Computed values

## c-BN, O_N–V_N
PBE0 results
remark: O_N–v_N can rearrange into a lower defect
(+2/0) level relative to the valence band maximum: 3.41 eV

## Cu₂MgTiS₄ [No. 121], V_Mg
DFT-HSE06 results
(0/-1) level relative to the valence band maximum: 0.16 eV
(0/-1) level's depth below the conduction band minimum: 1.79 eV
(-1/-2) level relative to the valence band maximum: 0.59 eV
(-1/-2) level's depth below the conduction band minimum: 1.36 eV

## Na₃SbO₃ [No. 217], Hᵢ
DD-RSH-CAM results
(+1/0) level relative to the valence band maximum: 3.16 eV
(+1/0) level's depth below the conduction band minimum: 2.32 eV
(0/-1) level relative to the valence band maximum: 3.76 eV
(0/-1) level's depth below the conduction band minimum: 1.72 eV

## RbZn₄(BO₃)₃ [No. 13], V_B, site 2f at 0.5 0.65 0.25
r2SCAN with HSE06 band edges results
remark: further charges may be stable
(-1/-2) level relative to the valence band maximum: 2.86 eV
(-1/-2) level's depth below the conduction band minimum: 1.91 eV
(-2/-3) level relative to the valence band maximum: 2.99 eV
(-2/-3) level's depth below the conduction band minimum: 1.77 eV

## Y₃ScO₆ [No. 148], Zr_Y
DD-RSH-CAM results
(-2/-3) level relative to the valence band maximum: 7.47 eV
(-2/-3) level's depth below the conduction band minimum: 0.07 eV

## KNaTe [No. 62], Sr_K
DFT-HSE06 results
remark: further charges may be stable
(+1/0) level relative to the valence band maximum: 2.84 eV
(+1/0) level's depth below the conduction band minimum: 0.06 eV

## ordered Mg₀.₄Cd₀.₆Se [No. 119], Hᵢ
DFT-HSE06 results
(+1/-1) level relative to the valence band maximum: 1.81 eV
(+1/-1) level's depth below the conduction band minimum: 0.45 eV

## Hf₃SiO₈ [No. 121], Siᵢ
r2SCAN with HSE06 band edges results
(+4/+2) level relative to the valence band maximum: 4.38 eV
(+4/+2) level's depth below the conduction band minimum: 1.93 eV
(+2/0) level relative to the valence band maximum: 4.50 eV
(+2/0) level's depth below the conduction band minimum: 1.82 eV
(0/-1) level relative to the valence band maximum: 4.57 eV
(0/-1) level's depth below the conduction band minimum: 1.74 eV

## strontianite (SrCO3) [Pnma], interstitial Cu
DFT-HSE06 results
(+2/+1) level relative to the valence band maximum: 1.00 eV
(+2/+1) level's depth below the conduction band minimum: 5.44 eV
(+1/-1) level relative to the valence band maximum: 5.10 eV
(+1/-1) level's depth below the conduction band minimum: 1.35 eV

## tetragonal LaOF, Co_La
DD-RSH-CAM results
remark: further charges may be stable
(-2/-4) level relative to the valence band maximum: 7.45 eV
(-2/-4) level's depth below the conduction band minimum: 0.60 eV

## SiSe₂ [No. 14], Al_Si, site 4e at 0.36 0.2 0.36
DFT-HSE06 results
remark: further charges may be stable
(0/-1) level relative to the valence band maximum: 0.60 eV
(0/-1) level's depth below the conduction band minimum: 2.64 eV

## bixbyite In₂O₃ [No. 206], C_O–V_O
PBE0 results
remark: the host may rearrange around C_O–v_O(+4)
(+4/0) level relative to the valence band maximum: 2.54 eV

## baddeleyite-type TiO₂, N_O, site 4e at 0.05 0.74 0.54
r2SCAN with HSE06 band edges results
remark: further charges may be stable
(+3/+1) level relative to the valence band maximum: 1.29 eV
(+3/+1) level's depth below the conduction band minimum: 2.55 eV
(+1/-1) level relative to the valence band maximum: 1.37 eV
(+1/-1) level's depth below the conduction band minimum: 2.46 eV

## Y₂(CN₂)₃ [No. 12], Si_N, site 4i at 0.31 0 0.67
r2SCAN with HSE06 band edges results
remark: further charges may be stable
(+3/+2) level relative to the valence band maximum: 1.62 eV
(+3/+2) level's depth below the conduction band minimum: 1.95 eV
(+2/+1) level relative to the valence band maximum: 1.82 eV
(+2/+1) level's depth below the conduction band minimum: 1.75 eV
(+1/-1) level relative to the valence band maximum: 2.12 eV
(+1/-1) level's depth below the conduction band minimum: 1.45 eV

## AlN, B_Al–O_N
DFT-r2SCAN results
(+1/0) level relative to the valence band maximum: 4.11 eV
(0/-1) level relative to the valence band maximum: 4.55 eV

## HfO2 [Pca21], Sc on Hf's site next to Sr on Hf's site
PBE0 results
remark: the host may rearrange around Sc_Hf–Sr_Hf(+1)
(+1/0) level relative to the valence band maximum: 1.12 eV

## Sr₂ZnN₂ [No. 139], Al_Zn
DFT-HSE06 results
(+1/0) level relative to the valence band maximum: 1.03 eV
(+1/0) level's depth below the conduction band minimum: 0.64 eV
(0/-1) level relative to the valence band maximum: 1.61 eV
(0/-1) level's depth below the conduction band minimum: 0.06 eV

## Ba3Dy4O9 [R32], O vacancy
DFT-HSE06 results
remark: further charges may be stable; The perfect crystal gains by a distortion that a defect or a carrier set off in another calculation, so it is probably unstable at 0 K, and these numbers are for the undistorted form; 4f levels left out
(+2/+1) level relative to the valence band maximum: 3.00 eV
(+2/+1) level's depth below the conduction band minimum: 1.72 eV
(+1/0) level relative to the valence band maximum: 3.94 eV
(+1/0) level's depth below the conduction band minimum: 0.77 eV

## orthorhombic Ba2SiO4 [Pnma], C on O's site, site 4c at 0.49 0.25 0.58
DFT-HSE06 results
(+1/0) level relative to the valence band maximum: 2.89 eV
(+1/0) level's depth below the conduction band minimum: 3.54 eV
(0/-1) level relative to the valence band maximum: 3.70 eV
(0/-1) level's depth below the conduction band minimum: 2.74 eV
(-1/-2) level relative to the valence band maximum: 4.36 eV
(-1/-2) level's depth below the conduction band minimum: 2.07 eV

## sapphire (Al₂O₃), Mg_Al–Cuᵢ
DFT-HSE06 results
remark: Mg_Al–Cu_i(+2) can rearrange into a lower defect; Mg_Al–Cu_i can rearrange into a lower defect
(+2/+1) level relative to the valence band maximum: 1.22 eV
(+2/+1) level's depth below the conduction band minimum: 6.89 eV

## ordered Ga₀.₂₅Al₀.₇₅N [No. 8], V_N, site 2a at 0.44 0 0.76
DD-RSH-CAM results
(+3/+2) level relative to the valence band maximum: 1.16 eV
(+3/+2) level's depth below the conduction band minimum: 4.49 eV
(+2/+1) level relative to the valence band maximum: 1.23 eV
(+2/+1) level's depth below the conduction band minimum: 4.42 eV
(+1/0) level relative to the valence band maximum: 4.53 eV
(+1/0) level's depth below the conduction band minimum: 1.12 eV

## Mg5(BO3)3F [Pnma], Cl on O's site, site 8d at 0.01 0.14 0.81
r2SCAN with HSE06 band edges results
(+1/-1) level relative to the valence band maximum: 5.11 eV
(+1/-1) level's depth below the conduction band minimum: 2.15 eV

## Ca₂Ge₃O₈ [No. 12], Al_Ge, site 4h at 0 0.26 0.5
r2SCAN with HSE06 band edges results
remark: further charges may be stable
(0/-1) level relative to the valence band maximum: 1.62 eV
(0/-1) level's depth below the conduction band minimum: 3.44 eV

## CaBi₂HfO₆ [No. 146], Cr_Hf
DFT-HSE06 results
remark: further charges may be stable
(-1/-4) level relative to the valence band maximum: 3.53 eV
(-1/-4) level's depth below the conduction band minimum: 0.75 eV